DFT results

Q: What does r2SCAN give for LaY2ScIn4 [R-3m]?
A: The Fermi-level DOS projected onto La 5d orbitals (per eV per La atom) is 0.68, the Fermi-level DOS projected onto La 4f orbitals (per eV per La atom) is 0.093, the Fermi-level DOS projected onto Y 4d orbitals (per eV per Y atom) is 0.74, the Fermi-level DOS projected onto Sc 3d orbitals (per eV per Sc atom) is 0.96, the Fermi-level DOS projected onto In 5s orbitals (per eV per In atom) is 0.057 and the Fermi-level DOS projected onto In 5p orbitals (per eV per In atom) is 0.24.

Task: estimate the r2SCAN result for Fe2CrV5 [I4/mmm].
Answer: Fermi-level DOS projected onto V 3d orbitals (per eV per V atom) 0.49, Fermi-level DOS projected onto Cr 3d orbitals (per eV per Cr atom) 0.32 and Fermi-level DOS projected onto Fe 3d orbitals (per eV per Fe atom) 0.22

Q: What does r2SCAN give for Mo6YSe8 [R-3]?
A: The Fermi-level DOS projected onto Y 4d orbitals (per eV per Y atom) is 0.21, the Fermi-level DOS projected onto Mo 4d orbitals (per eV per Mo atom) is 0.82 and the Fermi-level DOS projected onto Se 4p orbitals (per eV per Se atom) is 0.27.

Task: estimate the r2SCAN result for Sr3Ag2Sn3 [Cmcm].
Answer: Fermi-level DOS projected onto Sr 4d orbitals (per eV per Sr atom) 0.36, Fermi-level DOS projected onto Ag 4d orbitals (per eV per Ag atom) 0.072, Fermi-level DOS projected onto Sn 5s orbitals (per eV per Sn atom) 0.018 and Fermi-level DOS projected onto Sn 5p orbitals (per eV per Sn atom) 0.67

Q: What does r2SCAN give for Au3PtIr2La6 [C2/m]?
A: The Fermi-level DOS projected onto La 5d orbitals (per eV per La atom) is 0.61, the Fermi-level DOS projected onto La 4f orbitals (per eV per La atom) is 0.077, the Fermi-level DOS projected onto Ir 5d orbitals (per eV per Ir atom) is 0.091, the Fermi-level DOS projected onto Pt 5d orbitals (per eV per Pt atom) is 0.057 and the Fermi-level DOS projected onto Au 5d orbitals (per eV per Au atom) is 0.027.

Q: What does r2SCAN give for Nb2HfC3 [P-3m1]?
A: The Fermi-level DOS projected onto Hf 5d orbitals (per eV per Hf atom) is 0.20, the Fermi-level DOS projected onto Nb 4d orbitals (per eV per Nb atom) is 0.40 and the Fermi-level DOS projected onto C 2p orbitals (per eV per C atom) is 0.16.

Q: What does r2SCAN give for Ga2Ni6Er3 [Im-3m]?
A: The Fermi-level DOS projected onto Er 5d orbitals (per eV per Er atom) is 0.63, the Fermi-level DOS projected onto Ni 3d orbitals (per eV per Ni atom) is 0.41, the Fermi-level DOS projected onto Ga 4s orbitals (per eV per Ga atom) is 0.036 and the Fermi-level DOS projected onto Ga 4p orbitals (per eV per Ga atom) is 0.57.

Task: estimate the r²SCAN+rVV10 result for BiPdLa [P63/mmc].
Answer: Fermi-level DOS projected onto La 5d orbitals (per eV per La atom) 0.24, Fermi-level DOS projected onto La 4f orbitals (per eV per La atom) 0.013, Fermi-level DOS projected onto Pd 4d orbitals (per eV per Pd atom) 0.053, Fermi-level DOS projected onto Bi 6s orbitals (per eV per Bi atom) 0.005 and Fermi-level DOS projected onto Bi 6p orbitals (per eV per Bi atom) 0.022

Task: estimate the r2SCAN result for Rh2Cm2O7 [Fd-3m].
Answer: Fermi-level DOS projected onto Rh 4d orbitals (per eV per Rh atom) 0.67, Cm 6d PDOS at EF (states/eV/Cm atom) 0.029, Cm 5f PDOS at EF (states/eV/Cm atom) 0.21 and Fermi-level DOS projected onto O 2p orbitals (per eV per O atom) 0.17

Q: What does r2SCAN give for VAl12 [Im-3]?
A: The Fermi-level DOS projected onto V 3d orbitals (per eV per V atom) is 1.32 and the Fermi-level DOS projected onto Al 3p orbitals (per eV per Al atom) is 0.26.

Task: estimate the r2SCAN result for Zn10Co2Sc [Cmcm].
Answer: Fermi-level DOS projected onto Sc 3d orbitals (per eV per Sc atom) 1.24, Fermi-level DOS projected onto Co 3d orbitals (per eV per Co atom) 1.30 and Fermi-level DOS projected onto Zn 3d orbitals (per eV per Zn atom) 0.012

Q: What does r2SCAN give for Sn2In3CoLa3 [P-62m]?
A: The Fermi-level DOS projected onto La 5d orbitals (per eV per La atom) is 0.53, the Fermi-level DOS projected onto La 4f orbitals (per eV per La atom) is 0.042, the Fermi-level DOS projected onto Co 3d orbitals (per eV per Co atom) is 0.38, the Fermi-level DOS projected onto In 5s orbitals (per eV per In atom) is 0.022, the Fermi-level DOS projected onto In 5p orbitals (per eV per In atom) is 0.13 and the Fermi-level DOS projected onto Sn 5s orbitals (per eV per Sn atom) is 0.008.